First-principles data

Q: What does GGA-PBEsol give for KB$_{2}$NbO$_{6}$ (R$\bar{3}$)?
A: The ε(0) is 12.3.

Q: What does HSE06 hybrid DFT give for the manganese iron boride MnFeB$_{2}$ (Amm2) (+4.5% biaxial strain in the (001) plane)?
A: The calculated VBM–CBM gap is 0.00 eV.

Task: estimate the r2SCAN meta-GGA result for MgPb$_{3}$S$_{2}$Se$_{2}$ (Pmm2).
Answer: ΔE$_{f}$ -0.84 eV per atom

Task: estimate the r2SCAN meta-GGA result for ordered Mg$_{0.5}$Zn$_{0.5}$O (I4$_{1}$/amd) (-1.5% biaxial strain in the (001) plane).
Answer: calculated VBM–CBM gap 2.50 eV
In experiments on Mg0.5Zn0.5O (alloy), the band gap is 4.5 eV (film).